Calculated properties

At the r2SCAN+U, harmonic level, Na2CuGaO4 (P2/m) (element: Ga) shows a root-mean-square displacement of Ga along one axis at 298 K by r2SCAN+U of 0.079 Å.